First-principles data

| Formula | Symmetry | System | Method | Volume [Å³ per atom] |
|---|---|---|---|---|
| tetragonal ZnIn2GeN4 | I-42m, tetragonal | - | DFT (r2SCAN) | 13.4 |
| tetragonal CSe2 | P42/mnm, tetragonal | P = 2 GPa | DFT (LDA) | 22.6 |
| wolframite-type ScTaO4 | P2/c, monoclinic | - | hybrid DFT (HSE06) | 11.7 |
| orthorhombic Ca4TeSF4 | Cmmm, orthorhombic | - | MACE-MPA-0 (machine-learned potential) | 18.5 |
| tetragonal Sr2Lu2O5 | P4/mmm, tetragonal | - | WC | 15.7 |
| tetragonal BaPdGa6 | P4/mmm, tetragonal | under biaxial strain of -1% in the (001) plane | DFT (r2SCAN) | 20.0 |
| W2Si | P-31m | - | DFT-PBEsol | 17.5 |
| Ru2NiAgAl6 | Amm2 | - | DFT-PBEsol | 13.8 |